Calculated properties

r2SCAN+rVV10 predicts that the short-circuited TiN(111)/wz-Al0.67Sc0.33N(0001)/TiN(111) heterostructure with each electrode terminated by its Ti plane (8 cation planes thick, ordered alloy with zigzag chains of the rarer cation, rock-salt TiN strained to fit the film, abrupt single-domain model, with Ta in place of the metal of the electrode's first plane at its top interface, polarized away from the top interface, at the interface that the polarization points away from) (remark: not checked against measurements; the electrode is strained by up to 5.6%; an electrode reconstructed) has an areal density of N(film)–Ta(electrode) contacts of 25.3 per nm², a minimum d(N–Ta) across the interface (film N, electrode Ta) of 2.27 angstrom, an average length of interfacial contacts between N atoms of the film and Ta atoms of the electrode of 2.35 angstrom, an areal density of Al(film)–Ta(electrode) contacts of 18.1 per nm², a minimum d(Al–Ta) across the interface (film Al, electrode Ta) of 2.69 angstrom and an average length of interfacial contacts between Al atoms of the film and Ta atoms of the electrode of 3.00 angstrom.